## hexagonal La2O3 [P-3m1, no. 164], oxygen self-interstitial paired with an oxygen self-interstitial (O_{i}–O_{i}), defect charge -2, at the O position coordinated by 6 lanthanum atoms at 2.73 Å
r²SCAN results
La Bader charge (one atom, 0.8 Å from the defect center): 2.09 e
O Bader charge (one atom, 1.6 Å from the defect center): -1.35 e
Bader charge of one O atom 2.4 Å from the defect center (lower value of the 2 types at that distance): -1.34 e
Bader charge of one O atom 2.4 Å from the defect center (higher value of the 2 types at that distance): -0.76 e
O Bader charge (one atom, 2.9 Å from the defect center): -1.35 e
O Bader charge (one atom, 3.0 Å from the defect center): -1.35 e